Simulation summary

DFT (r2SCAN) run on GaRh3La4 (No. 25) finished: real part of the relative permittivity at 633 nm = 1.8, ε″(633 nm) = 23
DFT (r2SCAN) run on MgSrLi2Cl6 (No. 146) finished: conduction-band effective mass parallel to the ab plane = 0.43 m_0, effective electron mass in the c direction = 0.45 m_0
DFT (r2SCAN) run on Al6Rh (No. 63) finished: interband ε2 at 3 eV = 18, interband ε2 at 5 eV = 7.4
DFT (r2SCAN) run on ZnNi5 (No. 65) finished: color coordinate L* = 85, CIE a* = 0.00, CIELAB b* (+ yellow, − blue) = 4, C* value in CIELAB color space = 4